DFT results

r²SCAN+rVV10+SOC run on Ta substituting for W in free-standing monolayer 2H-WSe2 (remark: depends on the cell's size; a carrier spreads over the cell; such values missed their lab check) finished: (0/-1) charge transition level above the VBM = 0.41 eV, (0/-1) charge transition level below the CBM = 1.01 eV, vacuum-referenced (0/-1) charge transition level = -4.68 eV
DFT-r2SCAN run on amorphous In2O3, O atom (bonded to 3 In; to 4 In without the defect; 3.55 Å from the defect) at interstitial H (charge -1; as H on metal; nearest metals In at 1.8 Å, In at 2.2 Å, In at 2.8 Å, In at 3.4 Å and In at 3.5 Å) (remark: not checked against measurements; a learned potential made the glass; usually not the lowest form at this charge; without the cell's charged background, about 0.2 eV higher per unit of positive charge; with the core hole its sign may differ) finished: initial-state O 1s core-level shift (CLS) from the mean O binding energy in the defect-free film = -0.13 eV, defect-induced initial-state shift in the O 1s binding energy of the same atom = -0.10 eV
RPBE//rev-vdW-DF2 run on NH3* → NH2* + H* on acac-precovered Rh(111) (1.9 acac/nm²), 1.57 nm² cell, acac: acetylacetonate finished: activation barrier relative to the adsorbed reactant = 1.57 eV, reverse barrier referenced to the products adsorbed separately = 1.17 eV
r²SCAN-D4//ωB97X-D3(BJ) run on gas-phase dissociative electron attachment e⁻ + SiF3(NMe2) → SiF2(NMe2)⁻ + F (remark: not checked against measurements) finished: thermochemical threshold at 0 K = 5.24 eV
DFT-r2SCAN run on amorphous In-Ga-Zn oxide (In:Ga:Zn = 3:2:1), O atom (bonded to 1 In, 2 Ga and 1 Zn; 3.64 Å from the defect) at interstitial H (charge -1; as a hydroxyl; nearest metals Zn at 2.6 Å, Ga at 2.6 Å, In at 2.8 Å, Ga at 2.9 Å and Zn at 3.3 Å) (remark: such values missed their lab check; a learned potential made the glass; metals trap two of the electrons, and in HSE06 such forms are almost never as stable as charge +1; includes a lasting rearrangement of the glass) finished: ¹⁷O quadrupole coupling constant (C_Q) = 3.09 MHz, EFG tensor asymmetry = 0.33
HSE06 on r²SCAN geometries run on amorphous InGaZnO_x (In/Ga/Zn molar ratio 3/1/2), In atom (bonded to 5 O; 3.40 Å from the defect) at interstitial H (charge -1; as H on metal; nearest metals In at 1.7 Å, Ga at 2.9 Å, In at 3.0 Å, In at 3.4 Å and In at 3.4 Å) (remark: such values missed their lab check, which had only other elements; a learned potential made the glass; usually not the lowest form at this charge) finished: ¹¹⁵In NMR quadrupolar coupling parameter C_Q = -220 MHz
r²SCAN+rVV10//rev-vdW-DF2 run on solid C8H24O12Si8 (SMILES C[Si]12O[Si]3(C)O[Si]4(C)O[Si](C)(O1)O[Si]1(C)O[Si](C)(O2)O[Si](C)(O3)O[Si](C)(O4)O1), molecular crystal, space group R-3, 1 formula unit per primitive cell (remark: the same calculation in rev-vdW-DF2 missed its lab check on differences between like compounds; melting and decomposition are ignored) finished: log10 of the 25 °C saturation vapor pressure in Pa = -10.7, log10 of the 250 °C saturation vapor pressure in Pa = 0.6, log10 of the 300 °C saturation vapor pressure in Pa = 1.9, log10 of the 350 °C saturation vapor pressure in Pa = 3.0, temperature at which the vapour pressure of the solid reaches 1 Torr = 582 K
DFT-HSE06 run on Si, ruthenium interstitial, charge +1, spin 1/2, about D2d symmetry, nucleus: Si with 4 Si at 2.36 Å, 6.11 Å from the atom with the most spin, mean of 8 alike (remark: the isotropic part lacks core polarization) finished: A_iso(²⁹Si) = -1.44 MHz, ²⁹Si anisotropic hyperfine parameter b (with A∥ = a + 2b) = -0.57 MHz
optB88-vdW//r²SCAN+rVV10 run on bare Ru(0001), inhibitor layer of HCOOH (bound by HCOOH → CHO2* + ½ H2), 1.57 nm² cell (remark: r2SCAN+rVV10 missed its lab check on layers' densities and losses) finished: reaction energy per molecule for raising the grafting density from 0 to 0.6 nm⁻² = -1.38 eV, reaction energy per molecule for raising the grafting density from 0.6 to 1.3 nm⁻² = -1.44 eV, reaction energy per molecule for raising the grafting density from 1.3 to 2.5 nm⁻² = -1.51 eV, reaction energy per molecule for raising the grafting density from 2.5 to 3.2 nm⁻² = -1.46 eV, reaction energy per molecule for raising the grafting density from 3.2 to 4.4 nm⁻² = -1.48 eV, reaction energy per molecule for raising the grafting density from 4.4 to 5.1 nm⁻² = -1.56 eV
HISS run on monoclinic HfO2 in P21/c, Rh on Hf's site, net spin 1 μB at charge -4 and 0 μB at charge -5 (remark: one charge is never the lowest (negative U); the host also self-traps holes; such values missed their lab check) finished: photon energy of vertical emission on hole capture at charge -5, if radiative = 4.83 eV
ωB97X-D3(BJ) run on the product complex of the gas-phase reaction Si(OCH3)3(CH2CH2CH3) + Si(NH2)4 → Si(NH2)(OCH3)2(CH2CH2CH3) + Si(NH2)3(OCH3), singlet; second reactant: a molecular model of an amino group; surface modeled: silicon nitride finished: Si–O distance (bond broken in the reaction) = 3.47 angstrom, Mayer bond order (MBO) of the Si–O bond cleaved during the reaction = 0.00, Si–N distance (bond broken in the reaction) = 3.77 angstrom, Mayer bond order (MBO) of the Si–N bond cleaved during the reaction = 0.00, d(Si–N) for the bond formed by the reaction = 1.71 angstrom, silicon-nitrogen bond order from Mayer analysis for the bond that the reaction forms = 1.26
rev-vdW-DF2//r²SCAN+rVV10 run on amorphous TiO2 film surface with an areal OH density of 4.1/nm², reaction MoOCl4 → MoOCl3* + Cl*, surface cell area 1.46 nm² (remark: r2SCAN+rVV10 missed its lab check on barriers; a lower path may exist; one patch of a glass that a learned potential made) finished: activation barrier relative to the adsorbed state = 0.53 eV, ΔE_TS (vs. separated reactants) = -0.46 eV
rev-vdW-DF2 run on interstitial F in the subsurface of Ni/Si-terminated NiSi(111), axes b < a < c, 1.3 F atoms/nm², most stable site 2.15 to 4.3 Å deep (remark: this method missed its lab check on pure metals; a host atom moved far off its site) finished: absorption energy of fluorine with respect to gaseous HF minus half a molecule of H2 (negative values are exothermic) = 2.45 eV, relative energy vs. surface F = 4.26 eV
transition-state theory on rev-vdW-DF2//r²SCAN+rVV10 run on methylated a-SiO2 representing SiOCH, with surface densities of 2.8 nm⁻² for Si-CH3 and 1.4 nm⁻² for OH, reaction O-H* + HfCp2Me2 → O-Hf(C5H5)Me2* + CpH (HfCp2Me2 = bis(cyclopentadienyl)dimethylhafnium), 10 Pa gas pressure, 1.45 nm² cell (remark: this method missed its lab check on sticking probabilities; one patch of a glass that a learned potential made; the slab may have a lower form; with estimated vibrations) finished: log10 k_fwd (k_fwd in s⁻¹, adsorbed reactant) at 250 °C = 0.6
DD-RSH-CAM run on ZnTe, phosphorus interstitial (remark: a lower state may be missing; spin-orbit coupling matters here, and is left out; this method missed its lab check) finished: (+1/-1) charge transition level above the VBM = 1.16 eV, (+1/-1) charge transition level below the CBM = 1.64 eV
PBE0-D3(BJ) run on gas-phase reaction BiCl2(NEt2) → BiCl2 + NEt2 (remark: not checked against measurements) finished: ΔH_diss(298 K) of the bond = 178.0 kJ/mol, ΔrS(298 K, 1 bar) = 189 J/(mol K)
RPBE on rescaled r²SCAN geometries run on one additional H atom incorporated in an amorphous MoN matrix, mean across supercells, equilibrium occupancy θ = 0.5 at the most stable site, ideal H2 gas (remark: not checked against measurements; a learned potential made the glass) finished: common logarithm of the gas pressure p (bar) at 25 °C = 4.8, common logarithm of the gas pressure p (bar) at 100 °C = 5.2, common logarithm of the gas pressure p (bar) at 400 °C = 6.0
ωB97X-D3(BJ) run on gaseous SiH3(iPr-amd), name: (N,N'-diisopropylacetamidinato)silane finished: smallest ∠(H–Si–N) = 83 deg, θ_max(H–Si–N) = 162 deg, N-Si-N bond angle = 59 deg
DFT-r2SCAN run on InGaZnO4 in P2/m, interstitial Co, with its cations ordered, in the lowest form on its migration path (remark: a rival form or path lies close; the supercell may bias an open shell's anisotropy; not checked against measurements) finished: lowest diagonal component of the elastic dipole tensor in its principal axes, for charge state +2 and a Fermi level at the valence band edge (positive if it swells the crystal) = 9.3 eV, intermediate principal value of the elastic dipole tensor (positive = expansive) for charge state +2, Fermi level at the VBM = 15.2 eV, largest eigenvalue of the defect force-dipole tensor at charge +2, with the Fermi level at the valence band edge (positive when the defect expands the lattice) = 33.3 eV
DFT-PBEsol run on Mg and Ta co-doped wurtzite AlN (16.7% and 8.33% of cation sites, respectively), (0001) growth plane, +2% biaxial strain, disorder represented by a single quasi-random Al36Mg8Ta4N48 supercell (remark: the same calculation in r2SCAN+rVV10 missed its lab check) finished: kt² = 22.7 %
scalar-relativistic LDA run on two-atom system of uncharged Cd and Pt in free space, head-on impact, CM-frame energies, lowest electronic state obtained (remark: not checked against measurements) finished: internuclear separation at closest approach for E = 300 eV = 0.992 angstrom, internuclear separation at closest approach for E = 1000 eV = 0.747 angstrom, internuclear separation at closest approach for E = 3000 eV = 0.551 angstrom
optB88-vdW//r²SCAN+rVV10 run on wurtzite CoO(0001) with 5.7 bridging OH per nm² (a model of cobalt's native oxide), reaction [C6H5N]H* + HfCl4 → [C6H5N]HfCl3* + HCl at a full inhibitor layer of aniline (bound by aniline + OH* → C6H6N* + H2O; 3.6 per nm²), 1.40 nm² cell (remark: not checked against measurements; from a constrained structure, not a true saddle; the products lie above the transition state; this method nearly closes the oxide's gap) finished: ΔE_TS (vs. separated reactants) = 1.06 eV
r²SCAN on r²SCAN+rVV10 geometries run on bare Ir(111), C atom (in C2H6N; bonded to 3 H and N; one of 2 alike) of reacted ZrCp(NMe2)3 (split into C9H17N2Zr (on Ir) and C2H6N (on Ir)), coverage 0.98 per nm² (remark: other products may be lower) finished: ground-state Bader charge of C = 0.39 e, Bader charge on C in the core-hole state, including the charge of the hole = -0.75 e, adsorbate Bader electron gain in the core-hole state (overstates charge transfer) = 0.67, range (max − min) of C 1s shifts over like atoms in the initial-state approximation = 0.16 eV
r²SCAN with HSE06 band edges run on MgAl2O4 spinel, hydrogen interstitial (remark: a lower state may be missing) finished: highest thermodynamically stable charge state = 1 e, lowest stable charge state = -1 e
PBE0-D3(BJ)//ωB97X-D3(BJ) run on electron-impact fragmentation of Lu(OH)2 gas into the positive ion Lu(OH)⁺ and the negative ion OH⁻ (remark: not checked against measurements) finished: thermochemical threshold at 0 K = 9.44 eV
DFT-r2SCAN run on non-defect Ga-O bond near the interface of a-InGa3Zn2O8 covered by a-HfO2, 2.2 Å into the amorphous InGa3Zn2O8 from interface 1, total charge 0, reaction: Ga-O + H2 → Ga-H + H-O (remark: one path at one site in one model; the bonds that change differ from those named; not checked against measurements) finished: ΔE_IS vs. neutral site + H2(g) = 0.35 eV, apparent reaction barrier measured from the isolated neutral site and gaseous H2 = 1.72 eV, final-state energy relative to the isolated neutral site and gas-phase H2 = 0.32 eV
rev-vdW-DF2//r²SCAN+rVV10 run on amorphous Al2O3 film surface with an areal OH density of 7.2/nm², reaction [C2H5O]* + MoOCl4 → Cl* + [C2H5O]MoOCl3 at a full inhibitor layer of ethanol (bound by EtOH + OH* → C2H5O* + H2O; 5.4 per nm²), less one molecule per cell,, surface cell area 1.11 nm² (remark: not checked against measurements; an unconfirmed saddle; one patch of a glass that a learned potential made; the slab has a lower form) finished: ΔE_TS (vs. separated reactants) = -0.20 eV, activation barrier relative to the adsorbed state = 0.58 eV
HSE06 ΔSCF on r²SCAN geometries run on amorphous InGaZnO_x (In/Ga/Zn molar ratio 4/1/1), Zn atom (neighbours O at 1.89, 1.94, 1.97 and 2.03 Å; nearest metal Zn at 2.88 Å), quenched structure 2, no defects (remark: not checked against measurements; a learned potential made the glass) finished: ΔE_B(Zn 2p) with respect to the pristine-film Zn average = -0.36 eV
HISS run on O vacancy near the interface of HfO2/SiO2 on the Si(001) substrate, in amorphous HfO2, 1.6 Å from the first SiO2/HfO2 interface (interface 2), site coordinated by 3 Hf (remark: one site in one model; one charge is only metastable; the glass itself may hold the carrier; the defect moves or rebonds away from this site; a lower structure may be missing; the same calculation in HSE06 missed its lab check) finished: (+2/+1) charge transition level above the Si VBM = 1.79 eV, (+2/0) charge transition level above the Si VBM = 1.68 eV
ωB97M-V/C-PCM//B3LYP-D4 run on oxidation of the Ga–P bond in the GaP cluster model Ga(OH)2(H2O)-PH2 by HO2⁻ in water, with 3 more explicit water molecules and 1 mol dm⁻³ etchant, oxidation in more than one step, not the most favourable route found (remark: this method missed its lab check; probably too high, as this functional overestimates saddles with a long O-O bond; the metal has fewer neighbors than in many solids, so may react far more easily than its film; the metal may hold too few waters; ωB97M-V's barriers on metals are below measured ones) finished: ΔG‡ at 25 °C (maximum rise in G from the reactants or any prior minimum) = 117.3 kJ/mol
r²SCAN+rVV10 run on unsupported slab model of β-Ga2O3(100) built from 6 cation layers of the C2/m crystal, 2×1 slab with H2O adsorbed on both sides, 1 per 35 Å² on each, indexed to a 12.2 × 3.0 × 5.8 Å cell (remark: not checked against measurements) finished: (d_1,2 − d_bulk)/d_bulk for cation planes numbered from the surface (mean over both sides of the slab) = 0.0 %, (d_2,3 − d_bulk)/d_bulk for cation planes numbered from the surface (mean over both sides of the slab) = -0.8 %, (d_3,4 − d_bulk)/d_bulk for cation planes numbered from the surface (mean over both sides of the slab) = 0.0 %
PBE0-D3(BJ)/SMD//B3LYP-D4 run on aq. H2O2 oxidation of Ge(SiH3)(OH)2-SiH3 (Ge-Si bond, SiGe cluster model), reactants plus 4 explicit H2O, etchant conc. 1 M, multistep oxidative route (remark: this method missed its lab check) finished: ΔG of the reactant complex vs. separated reactants (25 °C) = 11.2 kJ/mol, Gibbs free energy of the intermediate (bond intact) relative to the separated reactants at 25 °C = 68.5 kJ/mol, Gibbs energy of the second transition state relative to the separated reactants (Ge-O forms, Ge-Si breaks, O-O breaks and 3 H transfers, 25 °C) = 80.3 kJ/mol, relative Gibbs energy of the post-reaction complex (25 °C, separated reactants as zero) = -426.2 kJ/mol